Computed values

Formula	Symmetry	Case	Functional	Remark	Engineering shear strain at the peak stress [%]
TiN	Fm-3m	in shear on (110) along [001], other stresses relaxed	RPBE	not checked against measurements; in r2SCAN an instability sets in before the peak	38.5
Mo	Im-3m	in shear on (112) along [11-1], other stresses relaxed	RPBE	not checked against measurements; in r2SCAN an instability sets in before the peak	35
InP (indium phosphide)	F-43m	under (001)[100] shear, all other stress components relaxed	r2SCAN	not checked against measurements; the crystal gives way abruptly	29.8
LiNbO3 (lithium niobate)	R3c	LiNbO3-type, (11-20)[1-100] shear, other stress components relaxed	PBEsol	not checked against measurements	17.5
HfO2 (hafnium oxide)	P2_1/c	shear along [001] on (110) with the remaining stresses relaxed, baddeleyite cell with a < b < c and β = 100°	r2SCAN	not checked against measurements; the crystal gives way abruptly	13.6
Au (gold)	Fm-3m	under (111)[11-2] shear, all other stress components relaxed	r2SCAN	not checked against measurements; so low a stress is rough, and there may be a later peak	8.8
NiSi (nickel monosilicide)	Pnma	MnP-type phase, lattice parameters b < a < c, shear deformation in the (100)[010] system with relaxation of the other stresses	r2SCAN	not checked against measurements; not well converged with the k-mesh, so an early peak may not be real	10.9
Si3N4 (silicon nitride)	P6_3/m	β-Si3N4 prototype, sheared along [-12-10] on (0001), all other stresses zero	r2SCAN	not checked against measurements; the crystal gives way abruptly	28.9
Cu (copper)	Fm-3m	under (110)[001] shear, all other stress components relaxed	RPBE	not checked against measurements; in r2SCAN an instability sets in before the peak	26.8
TaN	Fm-3m	in shear on (001) along [110], other stresses relaxed	PBEsol	not checked against measurements; in r2SCAN the structure is unstable, or nearly so, even before it's strained; another distortion may set in much earlier; earlier instabilities weren't tested	42
Ga2O3 (gallium oxide)	C2/m	beta gallium oxide type, a longest, b shortest, beta = 104 deg, shear loading on (100) parallel to [011], all other strains free to relax	r2SCAN	not checked against measurements	21.9
CaF2	Fm-3m	fluorite-type structure, in shear on (001) along [100], other stresses relaxed	RPBE	not checked against measurements; in r2SCAN an instability sets in before the peak	42